A loss peak (mostly the O-H stretch of OH bonded to Si) in the infrared difference spectrum (after less before, reacting groups only, field normal to the surface, 20 cm-1 line width) of the step O-SiMe3* + MgCp2 → O-Mg(C5H5)* + Si(C5H5)Me3 (earlier: SiMe3(NMe2) binds at O-H and loses NMe2 as HNMe2) on Q³ α-cristobalite SiO2(101) surface (4.9 SiOH nm⁻²) (1.6 nm² surface cell) was studied in r2SCAN+rVV10 (remark: not checked against measurements; the product may have lower forms), where its infrared intensity lost (per cell, as that of one line of the same height) equals 31 km/mol.